At the r²SCAN with HSE06 band edges level, RhAs deposited on 4H-SiC(0001̄) (remark: this method failed its lab check) shows an electron barrier of 1.15 eV and a hole barrier of 1.98 eV.
According to r²SCAN with HSE06 band edges, YB12 on 6H-SiC(0001) (remark: this method failed its lab check) has an electron barrier of 2.22 eV and a hole barrier of 0.69 eV.
According to r²SCAN+rVV10 with HSE06 band edges, Ti₂GaC(0001) on a Zn₃P₂(100) substrate (remark: this method failed a lab check: a barrier's change between two metals on one substrate) has an electron barrier of 0.76 eV and a hole barrier of 0.41 eV.
At the r²SCAN+rVV10 with HSE06 band edges level, Cd(0001) on ZrO2(111) (baddeleyite structure) shows an electron barrier of 1.12 eV.
At the r²SCAN+rVV10 with HSE06 band edges level, the In(101)/MgF₂(110) interface shows an electron barrier of 2.47 eV.
At the r²SCAN with hybrid band edges level, amorphous Al0.5Si0.5O1.5N0.17 on 4H-SiC (remark: a learned potential made the glass; this method failed a lab check: barrier for electrons) shows an electron barrier of 1.716 eV.
According to r²SCAN with HSE06 band edges, YNi₃ deposited on AlGaN₂(0001̄) (remark: this method failed its lab check) has an electron barrier of 2.53 eV and a hole barrier of 1.65 eV.
According to r²SCAN with HSE06 band edges, TiH₂ deposited on AlGaAs₂(001) (remark: this method failed its lab check) has an electron barrier of 0.82 eV and a hole barrier of 0.92 eV.
At the r²SCAN+rVV10 with HSE06 band edges level, Cmcm ScGe2(010) on P4/nmm WO3(001) (remark: this method failed a lab check: a barrier's change between two metals on one substrate) shows an electron barrier of -0.94 eV and a hole barrier of 2.60 eV.
At the r²SCAN+rVV10 with HSE06 band edges level, Pm-3m YMg(100) on Cm ScAl3N4(010) [wurtzite (11-20)] (remark: this method failed a lab check: a barrier's change between two metals on one substrate) shows an electron barrier of 1.88 eV and a hole barrier of 3.16 eV.
According to r²SCAN+rVV10 with HSE06 band edges, Pnma Ni2Si(100) on C2/c GdNbO4(010) (remark: this method failed a lab check: a barrier's change between two metals on one substrate; 4f levels left out) has an electron barrier of 0.91 eV and a hole barrier of 4.28 eV.
According to r²SCAN+rVV10 with HSE06 band edges, R-3m PtCoO2(0001) on P-3m1 HfSe2(0001) (remark: this method failed a lab check: a barrier's change between two metals on one substrate) has an electron barrier of 0.20 eV and a hole barrier of 0.80 eV.
According to r²SCAN with HSE06 band edges, ScRh₃ deposited on 6H-SiC(0001) (remark: this method failed its lab check) has an electron barrier of 0.97 eV and a hole barrier of 1.94 eV.
According to r²SCAN+rVV10 with HSE06 band edges, Ti₆O(101̄1) on a ZnGa₂S₄(100) substrate (remark: this method failed a lab check: a barrier's change between two metals on one substrate) has an electron barrier of 1.04 eV and a hole barrier of 2.53 eV.
At the r²SCAN with HSE06 band edges level, Zr₆FeAl₂ deposited on β-Ga₂O₃(001) (remark: this method failed its lab check) shows an electron barrier of -0.12 eV and a hole barrier of 4.31 eV.
At the r²SCAN+rVV10 with HSE06 band edges level, TiSi₂(010) (Fddd) on a ZnSnAs₂(110) substrate (remark: this method failed a lab check: a barrier's change between two metals on one substrate) shows an electron barrier of 0.05 eV and a hole barrier of 0.59 eV.